First-principles data

PBEsol predicts that BeCdGeS4 (I-4) has a static dielectric constant of 9.7.
PBEsol gives Be2Al2Si2P5N (P1) ([100] axis strained uniaxially by -1.2%) (remark: doubtful) a static dielectric constant of 12.9.
r²SCAN predicts that GaSbO4 (P2/c) has a static dielectric constant of 12.4.
PBEsol predicts that InAlB2N4 (Pm) has a static dielectric constant of 14.1.
r²SCAN predicts that half-Heusler ZrRhBi (remark: doubtful) has a static dielectric constant of 24.2.
PBEsol gives Ba2Bi2O2S3 (C2/m) (-1.5% biaxial strain in the (100) plane) a static dielectric constant of 34.5.
r²SCAN gives sodium zinc arsenate (I-4) a static dielectric constant of 6.7.
BLYP+U gives Be3MgS3Se (P3m1) a static dielectric constant of 7.9.
PBEsol gives BaCa3S4 (Cmmm) a static dielectric constant of 13.9.
PBEsol predicts that CuAl3P2Se2 (P-4m2) (+2% biaxial strain in the (001) plane, other dimensions held) (remark: doubtful) has a static dielectric constant of 10.7.
r2SCAN+D3(BJ) gives Cs2SeI4 (I4/mmm) (biaxial ε_∥ = +1.2%, (001) plane) a static dielectric constant of 6.8.
r2SCAN+D3(BJ) gives LiZn2AlSe4 (I-4) a static dielectric constant of 8.1.
r²SCAN predicts that Mg2CdZnS4 (P-4m2) has a static dielectric constant of 7.5.
PBEsol gives RbY2CsS4 (P-6m2) a static dielectric constant of 12.1.
r²SCAN predicts that Cs3Ag3As2 (R-3m) (in the Cs3Ag3P2 lattice) has a static dielectric constant of 10.6.
r2SCAN+D3(BJ) gives MgY2O4 (Fd-3m) a static dielectric constant of 12.4.